HSE06 hybrid DFT predicts that LuLi$_2$NaP$_2$ (No. 164) has a volume per atom of 17.2 Å³ per atom.
r2SCAN meta-GGA gives Al$_2$Ag$_3$Co$_2$ (No. 12) ((001) biaxial strain, ε = -2.4%) a volume per atom of 14.1 Å³ per atom.